DFT results

TaIrGe (space group F-43m), (110) surface, 6.3 Å film by SG4 => work function 4.33 eV
In4GeS3 (space group Pmmn), (001) surface, 8.5 Å film by optPBE-vdW => work function 4.52 eV